DFT results

CF₃C(O)₂CHC(CF₃)O adsorbate on Ir(111); rev-vdW-DF2; shortest bond from adsorbate O to surface Ir 1.99 Å; shortest bond from adsorbate C to surface Ir 2.14 Å; longest O-C bond length within the adsorbate 1.38 Å; longest C-C bond length within the adsorbate 1.60 Å; longest C-F bond length within the adsorbate 1.36 Å
reaction of adsorbed Ta(CH₃)Br₄ with adsorbed H to form adsorbed TaBr₄ and adsorbed CH₄ on the Al-terminated (110) facet of Al₃Ta; r²SCAN+rVV10//rev-vdW-DF2 (remark: the same calculation in rev-vdW-DF2 missed its lab check; a lower minimum lies just before the saddle); activation barrier from the separately adsorbed reactants 0.60 eV
initially bare Ru(0001), after adsorbing 1.3 N per nm², reaction 1/2 N2(g) → N(surface), 0.76 nm² cell; RPBE//r²SCAN+rVV10 (remark: r2SCAN+rVV10 missed its lab check); mean reaction energy (from zero up to this coverage) -0.79 eV
amorphous SiO₂ sandwiched between TaN(001) electrodes with 4.0 additional O atoms/nm², O atom (bonded to 1 Si at 1.65 Å and 1 Ta at 1.92 Å with an angle of 156°; 2.2 Å into the amorphous SiO2 from the electrode's outer plane) in a stack; DFT (r2SCAN) (remark: one small model of the interface); Bader charge of O (ground state) -1.43 e; gain of electrons on the atom with a core hole (in the bands within about 1 eV of the Fermi level) -0.01
4H-SiC(0001), with one H on each top Si atom, bis(cyclopentadienyl)ruthenium adsorbed, 0.98 nm² cell; transition-state theory on r²SCAN+rVV10 (remark: not checked against measurements; on the hexagonally stacked one of this polytype's two terraces); log10 of the rate constant of molecular desorption in s⁻¹ (150 °C) 12.6
bare Mo(110) versus amorphous SiO2 with 4.1 OH per nm², initial uptake of isopropoxodimethylaluminium with no inhibitor, precursor at 10 Pa; transition-state theory on r²SCAN+rVV10 (no better than guessing on published processes) (remark: this method missed its lab check on sticking probabilities; first steps on ideal surfaces, not a film's selectivity; one patch of a glass that a learned potential made; the reference surface relaxed to a lower form; the slab has a lower form; this approach missed its lab check on selectivity; uptake on Mo(110) may be too high; uptake on SiO2 may be too high); log10 of the uptake rate on Mo(110) over that on SiO2 (150 °C) 0.0; log10 of the uptake rate on Mo(110) over that on SiO2 (250 °C) 0.0; log10 of the uptake rate on Mo(110) over that on SiO2 (350 °C) 0.0
dissociation of an isolated ScOCl molecule into ScO and Cl⁻ upon capture of a free electron; B2GP-PLYP-D3(BJ)//ωB97X-D3(BJ) (remark: not checked against measurements); thermochemical threshold energy at 0 K 1.20 eV
amorphous HfSiO4, reaction Hf-O + HCl → Hf-Cl + H-O of one molecule with one Hf-O bond, mean over 3 typical bonds; r²SCAN+rVV10 (remark: this method missed its lab check on reaction energies; a learned potential made the glass; the search is unsure in glasses with a metal; many such bonds gave no path; at some sites the attacked bond doesn't fully break); reaction energy (from the free gas and the empty glass, negative if favourable) 0.51 eV
amorphous In-Ga oxide (In:Ga = 1:1), O atom (bonded to 1 In and 2 Ga; 3.89 Å from the defect) at interstitial H (charge -1; as a hydroxyl; nearest metals In at 2.6 Å, In at 2.7 Å, Ga at 2.8 Å, In at 2.8 Å and In at 3.0 Å); DFT (r2SCAN) (remark: not checked against measurements; a learned potential made the glass; the structure isn't a minimum in HSE06; metals trap two of the electrons, and in HSE06 such forms are almost never as stable as charge +1; includes a lasting rearrangement of the glass; without the cell's charged background, about 0.2 eV higher per unit of positive charge; with the core hole its sign may differ); initial-state O 1s binding-energy shift (relative to its element's mean in the defect-free film) -0.52 eV; initial-state O 1s binding-energy shift (relative to the same atom without the defect) -0.07 eV
a-InGaZnO (In:Ga:Zn = 4:1:1), In atom (bonded to 5 O at 2.02 to 2.25 Å), pristine, quenched model 2; LAK on r²SCAN geometries (remark: such values missed their lab check, which had only other elements; a learned potential made the glass); quadrupole coupling C_Q of ¹¹⁵In -198 MHz
Si(100)-(2×1) with every dimer capped by one OH and one H, the OH groups aligned on one side of the row, Hf atom (bonded to 4 F, and to 2 O of the surface) of intact adsorbed HfF4, surface coverage 0.85 nm⁻²; r²SCAN ΔSCF on r²SCAN+rVV10 geometries (remark: not checked against measurements; less sure for a transition metal in a compound); initial-state part of the Hf 4f7/2 shift (relative to Hf bonded to 4 F in gaseous HfF4) -1.47 eV
amorphous HfO₂ with 6.7 OH per 100 Å² of surface, reaction [C4H10O3Si]H* + HfCp(NMe2)3 → [C4H10O3Si]Hf(C5H5)(NMe2)2* + HNMe2 (HfCp(NMe2)3 = (cyclopentadienyl)tris(dimethylamido)hafnium) at a full inhibitor layer of butyltrihydroxysilane (bound by Si(nBu)(OH)3 + OH* → SiC4H11O3* + H2O; 4.2 per nm²), 1.19 nm² supercell; optB88-vdW//r²SCAN+rVV10 (remark: not checked against measurements; one patch of a glass that a learned potential made; the reference layer relaxed to a lower form; the separated products may be too high); reaction energy (from the separated reactants to the separated products) -0.82 eV
OH⁻ formation from gaseous SiF₃(OH) by electron-induced ion-pair dissociation, leaving SiF₃⁺; ωB97M-V//ωB97X-D3(BJ) (remark: not checked against measurements); thermochemical threshold energy at 0 K 13.26 eV
Nb,N-codoped polar orthorhombic HfO₂ (Pca2₁) with Nb on 3.12% of cation sites and N on 1.56% of anion sites, cell and ions relaxed to zero stress, single Hf₃₁NbO₆₃N SQS cell, single-domain state, 1 along the long axis, 3 along P measured from the fluorite phase; r²SCAN+rVV10 (remark: not checked against measurements); elastic constant C11 407 GPa; elastic constant C22 418 GPa; elastic constant C33 411 GPa; elastic constant C23 135 GPa; elastic constant C13 118 GPa; elastic constant C12 155 GPa
gaseous TaCl3(NEtMe), name: trichloro(ethylmethylamido)tantalum; ωB97M-V//ωB97X-D3(BJ) (remark: not checked against measurements; a ground state's spin is unsure; spin-contaminated); adiabatic electron affinity 1.13 eV; anion vertical detachment energy 1.74 eV
anatase (TiO₂)_8 containing 3 substitutional Sn at Ti positions, a single unstressed quasi-random cell; DFT (PBEsol) (remark: the same calculation in r2SCAN+rVV10 missed its lab check; these methods wrongly put other TiO2 phases below rutile); energy relative to the rutile phase 20.2 meV per formula unit
α-GaN, oxygen substitutional on nitrogen, charge +1, C3v symmetry, atom: the defect's O, with 4 Ga as neighbours; DFT (r2SCAN); single-atom (Einstein) wavenumber (stiffest axis, with all other atoms held) 440 cm-1; single-atom (Einstein) wavenumber (middle axis, with all other atoms held) 440 cm-1; single-atom (Einstein) wavenumber (softest axis, with all other atoms held) 436 cm-1
amorphous In-Zn-O with In:Zn = 1:3, Zn atom (bonded to 4 O at 1.95 to 2.02 Å), pristine, quenched model 3; LAK on r²SCAN geometries (remark: such values missed their lab check; a learned potential made the glass); quadrupole coupling C_Q of ⁶⁷Zn -13.6 MHz
anatase (TiO₂)_8 containing 1 substitutional C at Ti positions, stress-free, space group P1, the ideal anatase cell's axes a ≤ b; DFT (PBEsol) (remark: the same calculation in r2SCAN+rVV10 missed its lab check; the cell is polar, so this may be a frozen ferroelectric's response); soft-mode frequency along a 232 cm-1; soft-mode frequency along b 115 cm-1; soft-mode frequency along c 273 cm-1; soft-mode share of the ionic permittivity along a 0.11; soft-mode share of the ionic permittivity along b 0.11; soft-mode share of the ionic permittivity along c 0.24
NiAl (Pm3̄m), palladium substitutional on aluminum; DFT (r2SCAN) (remark: not checked against measurements); formation energy relative to that of Pd's most stable site (extreme Ni-rich limit, where a native defect costs no energy) 0.00 eV; formation energy relative to that of Pd's most stable site (extreme Al-rich limit, where a native defect costs no energy) 1.97 eV; formation energy relative to that of Pd's most stable site (chemical potentials midway between their two extremes) 0.94 eV
Heusler Ni₂NbGa (Fm3̄m), r2SCAN-relaxed structure; r²SCAN + Boltzmann transport with a constant mean free path (remark: not checked against measurements; the lattice has imaginary phonons at 295 K in one or more functionals); transverse orbital magnetoresistance Δρ/ρ (averaged over three axes, with field times mean free path at 100 T nm) 0.58 %; transverse orbital magnetoresistance Δρ/ρ (averaged over three axes, with field times mean free path at 1000 T nm) 35 %; longitudinal orbital magnetoresistance Δρ/ρ (averaged over three axes, with field times mean free path at 100 T nm) 0.21 %; longitudinal orbital magnetoresistance Δρ/ρ (averaged over three axes, with field times mean free path at 1000 T nm) 4.1 %
clean (111) surface of copper, full inhibitor layer of hexafluoroacetylacetone (enol) (bound by Hhfac → C5HO2F6* + ½ H2), 1.48 nm² slab cell, inhibitor loading 2.7 molecules/nm²; r²SCAN+rVV10; work function 4.78 eV
bare rutile TiO2(110), ordered monolayer of the thiol C8H18S (R-SH → RS* + H*, R = octyl, H* on a surface anion), packing density 5.23 molecules/nm², 2 per supercell; rev-vdW-DF2 (remark: this kind of calculation missed its lab check; sensitive to the slab's thickness; not every molecule is bonded to the surface; protons moved, so the layer isn't quite the equation's product); monolayer thickness (from the uncoated surface's top atom to the molecules', not counting H) 11.0 Å
Cl-terminated Ge(001)-(2×1), reaction H(g) + Cl* → HCl(g) (abstraction by a radical) at a surface Ge atom, 2.56 nm² surface cell; r²SCAN+rVV10 (remark: this method missed its lab check on barriers); activation barrier (from the adsorbed state) 0.08 eV; transition-state energy (relative to the separated reactants) 0.00 eV; reverse barrier (from the adsorbed products) 1.17 eV; overall barrier (largest rise from any state to a later one, desorption included) 0.24 eV
a shorted capacitor of polar (Pca21) ZrO2 (001) between Pt(111) electrodes, 8 cation planes thick, fcc Pt strained to fit the film, abrupt single-domain model, polarization counted from cubic fluorite; RPBE on r²SCAN+rVV10 geometries (remark: not checked against measurements; the electrode is strained by up to 5.3%; an electrode reconstructed); out-of-plane electric field in the film (negative if it opposes the polarization) 0.5 MV/cm
P42/nmc-phase Hf₀.₅Zr₀.₅O₂ whose cation sites are 12.5% Gd and whose O sites are 3.12% vacant, the vacancies compensating the dopant, Hf₁₄Zr₁₄Gd₄O₆₂ SQS supercell, one configuration, matched to the polar phase's (001) plane at 0% biaxial strain, own lowest-energy orientation; r²SCAN+rVV10 (remark: not checked against measurements; the tetragonal cell is distorted, and is tetragonal only on average); shortest edge of the pseudocubic cell 5.087 Å; middle edge of the pseudocubic cell 5.104 Å; longest edge of the pseudocubic cell 5.267 Å
reaction Si2H6* → 2 SiH3* on Si-terminated C54-TiSi2(111); RPBE//rev-vdW-DF2 (remark: not checked against measurements); reaction energy (each species adsorbed separately) -0.29 eV
Si–N bond-breaking reaction between HF and Si(NH₂)₂F-NHSiH₃ (silicon nitride in the cluster approximation) under aqueous conditions, 4 additional explicit H₂O, etchant at 1 mol L⁻¹, associative reaction path; r²SCAN-D4/SMD//B3LYP-D4 (remark: this method missed its lab check; probably overstates the barrier, as another protonated group would leave first; ωB97M-V's Si-N barriers are far below those from measured etch rates); Gibbs energy barrier at 25 °C (largest rise from the reactants or any minimum reached first) 54.3 kJ/mol; log10 of the Eyring rate per bond in s⁻¹ (25 °C, 1 mol/L of etchant) 3.3
a-InGaZnO (In:Ga:Zn = 2:1:3), Zn atom (bonded to 4 O; to 5 O without the defect; 3.89 Å from the defect) at an O vacancy holding one H (charge +1; as H on metal; the missing O was bonded to 1 In and 2 Zn; nearest metals Zn at 2.0 Å, Zn at 2.2 Å, In at 2.5 Å, Zn at 3.0 Å and In at 3.1 Å); HSE06 on r²SCAN geometries (remark: such values missed their lab check; a learned potential made the glass); quadrupole coupling C_Q of ⁶⁷Zn -17.8 MHz
InGaZnO₄ (P2/m), oxygen interstitial, cation-ordered structure, total magnetic moment 1 μB for q = +1 and 0 μB for q = 0; HISS + one-dimensional multiphonon theory with HSE06 coupling (remark: other routes probably dominate; such values missed their lab check badly, and real capture can be far faster); direct multiphonon capture cross-section at 300 K (electron capture at charge +1) 3.4e-21 cm²; direct multiphonon capture cross-section at 300 K (hole capture at charge 0) 3e-16 cm²
Ta2AlC MAX phase (P63/mmc), r2SCAN structure; hybrid DFT (HSE06); product ρλ of resistivity and mean free path (constant mean free path, along a) 10.2 ×10⁻¹⁶ Ω m²; product ρλ of resistivity and mean free path (constant mean free path, along c) 47.3 ×10⁻¹⁶ Ω m²; product ρλ of resistivity and mean free path (constant mean free path, from the conductivity's mean over directions) 13.9 ×10⁻¹⁶ Ω m²
amorphous Si₃N₄ surface with 4.3 NH₂ nm⁻² and 4.3 NH nm⁻², reaction N-H* + HfCl4 → N-HfCl3* + HCl at a full inhibitor layer of methanesulfonic acid (bound by MeSO3H + NH2* → CH3SO3* + NH3; 3.4 per nm²), 1.16 nm² supercell; rev-vdW-DF2//r²SCAN+rVV10 (remark: not checked against measurements; its edge-sharing tetrahedra may be unusually reactive; one patch of a glass that a learned potential made; the slab has a lower form); transition-state energy (relative to the separated reactants) 1.24 eV; activation barrier (from the adsorbed state) 2.34 eV; shift of the transition-state energy by the inhibitor (inhibited less uninhibited surface, each at its best site) 2.31 eV; reaction energy (from the separated reactants to the adsorbed products) -0.02 eV; reaction energy (from the separated reactants to the separated products) 0.25 eV